First-principles data

Q: What does DFT (PBEsol) give for neutral zinc on the germanium site (ZnGe) in Cu9Zn2Ge (P4/mmm, No. 123) (48-atom cell, from the pure elements)?
A: The defect formation energy is -0.16 eV.

Q: What does PET-MAD-S 1.6 (machine-learned potential) give for neutral tantalum on the titanium site (TaTi) in Ta3Ti2C5 (R-3m, No. 166) (40-atom cell, from the pure elements)?
A: The defect formation energy is 0.51 eV.

Q: What does HSE12s give for the (010) surface of Cr3C (Pnma) (13.2 Å film) (remark: doubtful: it includes the strain energy of another functional's geometry)?
A: The surface energy is 3.69 J/m2.

Task: estimate the MS-PBEl result for Pd2CoNiGe2 (P-4m2, No. 115) (remark: doubtful: it includes the strain energy of another functional's geometry).
Answer: energy of mixing from PdNiGe and PdCoGe in the P4/nmm structure -2.961 meV/atom

Q: What does SCAN+rVV10 give for a neutral oxygen vacancy defect (VO) (next to 1 As and 1 Mn) in H2MnAsO5 (C2/c, No. 15) (36-atom cell, from the pure elements) (remark: not the ground state; doubtful: it includes the strain energy of another functional's geometry)?
A: The defect formation energy is 2.72 eV.

Task: estimate the PET-OMat-S (machine-learned potential) result for an arsenic-on-phosphorus substitution (AsP) in Hg2SnSiP4 (I-4, No. 82) (1 in 16).
Answer: substitution energy 0.09 eV

Task: estimate the r2SCAN+rVV10 result for a (110) slab of La2Fe2P2N (C2/m, No. 12) (10.4 Å film) (remark: doubtful: it includes the strain energy of another functional's geometry).
Answer: surface energy 1.63 J/m2

Q: What does r2SCAN meta-GGA give for a (100) slab of PdAuAg (C2, No. 5) (6.9 Å film)?
A: The calculated band gap is 0.00 eV.

Task: estimate the DFT (PBEsol) result for a silicon-on-aluminum substitution (SiAl) (site 2 of 3) in Ga5Al3Sb8 (Cm, No. 8) (1 in 6) (remark: doubtful).
Answer: substitution energy 1.13 eV

Task: estimate the r2SCAN+D4 result for a selenium-on-bromine substitution (SeBr) (6-fold site) in CsLi2BaBr5 (P4/mmm, No. 123) (1 in 20).
Answer: substitution energy 3.15 eV

Q: What does DFT (PBEsol) give for a (010) slab of ZrTiN (C2/m, No. 12) (7.9 Å film)?
A: The calculated band gap is 0.00 eV.

Task: estimate the HSE06 hybrid DFT result for a neutral yttrium vacancy defect (VY) in SrYCuS3 (P21/m, No. 11) (36-atom cell).
Answer: calculated widest gap near the Fermi level 1.924 eV and calculated gap between filled and empty levels 0.000 eV